DFT results

CCSD(T)//ωB97X-D3(BJ) run on the gas-phase insertion NbCl5 + SiF2 → Nb(SiClF2)Cl4 (remark: the same calculation in ωB97M-V missed its lab check on transition metals' reaction enthalpies) finished: molar reaction enthalpy ΔrH at T = 298 K = -132.5 kJ mol⁻¹
B2GP-PLYP-D3(BJ)//ωB97X-D3(BJ) run on gas-phase ion-pair formation e⁻ + AlH(OiPr) → Al(OiPr)⁺ + H⁻ + e⁻ (remark: not checked against measurements) finished: thermochemical threshold Eth(0 K) = 9.35 eV